DFT results

| compound | case | method | Al-H distance (bond that the reaction forms) [Å] | Al-H Mayer bond order (bond that the reaction forms) |
|---|---|---|---|---|
| reactant adduct in the vapor-phase ligand-exchange step SiHI<sub>2</sub>CH<sub>3</sub> + Al(CH<sub>3</sub>)<sub>3</sub> → SiI<sub>2</sub>(CH<sub>3</sub>)<sub>2</sub> + AlH(CH<sub>3</sub>)<sub>2</sub> | 2S+1 = 1 | ωB97X-D3(BJ) | 3.50 | 0.00 |